Simulation summary

Crystal	Space group	Case	Functional	Remark	Result
Mo(110) (clean surface)	-	C atom (in CH2O; bonded to 2 H and O, and to 2 Mo of the surface) of the adsorbed product of the step OMe* → H2C=O* + H* (earlier: OMe is adsorbed alone), coverage 0.89 per nm²	r2SCAN ΔSCF on r2SCAN+rVV10 geometries	the product may have lower forms	core-level C 1s binding energy (from the Fermi level, calibrated to one measured line) 285.27 eV
Pca2₁ Hf0.5Zr0.5O2 with 6.25% Ga on cation sites, compensated by vacancies on 1.56% of O sites	-	(001) film at -2% biaxial strain, one quasi-random Hf15Zr15Ga2O63 cell, uniform polarization reversal through the tetragonal structure	r2SCAN+rVV10	this method missed its lab check; real films switch at far lower fields	intrinsic coercive field from the path's steepest slope (forward) 9.4 MV/cm; intrinsic coercive field from the path's steepest slope (backward) 6.0 MV/cm
polar orthorhombic (Pca21) ZrO2 with Ba on 3.12% of the cation sites and compensating vacancies on 1.56% of the O sites	-	(111) film at -2% biaxial strain, one quasi-random Zr31BaO63 cell, uniform polarization reversal with the polar and spacer layers swapping roles	HSE06 on r2SCAN+rVV10 geometries	not checked against measurements	switching barrier 36.2 meV per formula unit
gaseous HfEt(NMe2)2	-	name: bis(dimethylamido)(ethyl)hafnium	ωB97M-V without VV10//ωB97X-D3(BJ)	not checked against measurements	mean static electronic polarizability 22.8 Å³
substitutional Ta impurity at a lattice site 4.6 Å beneath the (10-10) surface of Ru	-	-	r2SCAN+rVV10 on rescaled rev-vdW-DF2 geometries	the same calculation in rev-vdW-DF2 missed its lab check on pure metals	substitution energy (Ta taken from solid Ta, Ru returned to solid Ru) -0.79 eV
bare Cu(111) slab	-	pentakis(dimethylamido)tantalum adsorbed on a full inhibitor layer of acetic acid (bound by AcOH → C2H3O2* + ½ H2; 6.7 per nm²), less one molecule per cell,, 1.48 nm² cell, gas at 10 Pa	transition-state theory on r2SCAN+rVV10	not checked against measurements; with estimated vibrations	log10 of the equilibrium fractional coverage by the intact molecule, ignoring reactions (250 °C) -8.4
Ru2Al3	#139	N trapped at a vacancy of Al, the lowest of the inequivalent Al sites	r2SCAN+rVV10 on rescaled r2SCAN geometries	not checked against measurements	log10 of the vacancies per host atom needed to trap half of the N (100 °C) -10.4; log10 of the vacancies per host atom needed to trap half of the N (400 °C) -6.1; log10 of the vacancies per host atom needed to trap half of the N (800 °C) -4.0
RbIn4	#139	-	r2SCAN	-	lattice constant a 4.946 Å; lattice constant c 12.703 Å
an isolated pair of neutral B and Mo atoms	-	lowest electronic state found, the interaction energy over the bare nuclei's repulsion	scalar-relativistic r2SCAN	not checked against measurements	screening function (0.125 Å apart) 0.402; screening function (0.15 Å apart) 0.349; screening function (0.2 Å apart) 0.272; screening function (0.25 Å apart) 0.221; screening function (0.3 Å apart) 0.178; screening function (0.35 Å apart) 0.142
the aqueous cleavage of the Si-N bond of Si(NHSiH3)(OSiH3)(OH)-NHSiH3 (a cluster model of silicon oxynitride) by acid hydrolysis with H3O⁺	-	3 further explicit waters, etchant at 1 mol/L, associative path	PBE0-D3(BJ)/SMD//B3LYP-D4	this method missed its lab check; in ωB97M-V/SMD it lies below a neighboring minimum, so is no barrier from that side	Gibbs energy of the second transition state relative to the separated reactants (H transfer, 25 °C) 36.9 kJ/mol; Gibbs energy of the third transition state relative to the separated reactants (H transfer, 25 °C) 44.0 kJ/mol
F/Si(100)-(2×1) with F-Si-Si-F dimers	-	etch step (*Si)2SnF2 + HF(g) → (*Si)SnF3 + *SiH (HF breaking the Sn-Si back bond; once the site has reacted with 1 F2; Sn in place of the reacting Si atom), 1.18 nm² cell	transition-state theory on r2SCAN+rVV10	this method missed its lab check on barriers	log10 of the rate of crossing the barrier in s⁻¹ (from the gas at 1 Torr, per free site, 25 °C) -13.6; log10 of the rate of crossing the barrier in s⁻¹ (from the gas at 1 Torr, per free site, 250 °C) -6.5; log10 of the rate of crossing the barrier in s⁻¹ (from the gas at 1 Torr, per free site, 600 °C) -2.6; log10 of the rate constant of crossing the barrier in s⁻¹ (from the adsorbed state, 25 °C) -11.2; log10 of the rate constant of crossing the barrier in s⁻¹ (from the adsorbed state, 250 °C) -1.1; log10 of the rate constant of crossing the barrier in s⁻¹ (from the adsorbed state, 600 °C) 4.3
TiAl	#123	randomly placed Ti vacancies, 5.9 per 100 lattice sites, or 12% of the Ti sites	PBEsol	a cell changed shape, which a film might not allow	shortest distance from Ti to the nearest Ti 2.71 Å; shortest distance from Ti to the nearest Al 2.69 Å; shortest distance from Al to the nearest Al 2.72 Å